Calculated properties

Q: What does r2SCAN give for the V(2p) photoemission peak of palmierite-type O8Sr3V2 (reference: vanadium, in space group 229)?
A: The binding energy from the valence band top is 514.04 eV, the binding energy shift is 1.94 eV, the initial state part of the shift is -0.34 eV and the screening part of the shift is 2.29 eV.

Task: estimate the HSE06 result for the O 1s core level of Zn2SiO4-III (Pnma).
Answer: binding energy from the valence band top 527.53 eV

Task: estimate the r2SCAN result for the Sb(3d) photoemission peak of AlIn3Sb4 (P-43m, No. 215) (reference: antimony, in space group 166).
Answer: binding energy from the valence band top 527.44 eV, binding energy shift -0.76 eV, initial state part of the shift -1.12 eV and screening part of the shift 0.36 eV

Task: estimate the HSE06 result for the Al 2p3/2 core level of AlVO4 (P-1).
Answer: binding energy from the valence band top 70.92 eV

Task: estimate the r2SCAN result for the Pt(4f) photoemission peak of 1T-PtS2 (reference: platinum, in space group 225).
Answer: binding energy from the valence band top 73.18 eV, binding energy shift 2.11 eV, initial state part of the shift 1.09 eV and screening part of the shift 1.02 eV

Q: What does r2SCAN give for the O(1s) photoemission peak of alpha-cristobalite O2Si (P4_12_12, No. 92) (reference: IrO2, in space group 136)?
A: The binding energy from the valence band top is 529.73 eV, the binding energy shift is -0.27 eV, the initial state part of the shift is -3.82 eV and the screening part of the shift is 3.55 eV.

Task: estimate the HSE06 result for the O(1s) photoemission peak of ilmenite-type O3SnZn (R-3, No. 148).
Answer: binding energy from the valence band top 526.62 eV

Task: estimate the HSE06 result for the Sr(3d5/2) photoemission peak of orthorhombic perovskite O3SrZr (Pnma, No. 62).
Answer: binding energy from the valence band top 129.34 eV

Task: estimate the HSE06 result for the O(1s) photoemission peak of GaInO4Zn (R3m, No. 160).
Answer: binding energy from the valence band top 526.98 eV

Q: What does r2SCAN give for the O(1s) photoemission peak of O8P2SnZr (C2/m, No. 12) (reference: IrO2, in space group 136)?
A: The binding energy from the valence band top is 529.63 eV, the binding energy shift is -0.37 eV, the initial state part of the shift is -2.72 eV and the screening part of the shift is 2.35 eV.

Q: What does r2SCAN give for the Al(2p) photoemission peak of Al3InSb4 (P-43m, No. 215) (reference: aluminium, in space group 225)?
A: The binding energy from the valence band top is 72.94 eV, the binding energy shift is 0.24 eV, the initial state part of the shift is -0.12 eV and the screening part of the shift is 0.36 eV.

Q: What does r2SCAN give for the Sb(3d) photoemission peak of CuAu-ordered AsGa2Sb (P-4m2, No. 115) (reference: antimony, in space group 166)?
A: The binding energy from the valence band top is 527.64 eV, the binding energy shift is -0.56 eV, the initial state part of the shift is -0.97 eV and the screening part of the shift is 0.41 eV.

Task: estimate the HSE06 result for the Cu(2p3/2) photoemission peak of CuO3Si (Pmma, No. 51).
Answer: binding energy from the valence band top 929.43 eV

Task: estimate the HSE06 result for the Al(2p3/2) photoemission peak of α-AlF3 (R-3c, No. 167).
Answer: binding energy from the valence band top 70.44 eV

Task: estimate the r2SCAN result for the O(1s) photoemission peak of O4SnSr2 (P4_2/ncm, No. 138) (reference: IrO2, in space group 136).
Answer: binding energy from the valence band top 527.76 eV, binding energy shift -2.24 eV, initial state part of the shift -3.89 eV and screening part of the shift 1.66 eV

Q: What does r2SCAN give for the Sr(3d) photoemission peak of Cu2O3Sr (Cmmm, No. 65) (reference: strontium, in space group 225)?
A: The binding energy from the valence band top is 131.86 eV, the binding energy shift is -2.34 eV, the initial state part of the shift is -3.73 eV and the screening part of the shift is 1.39 eV.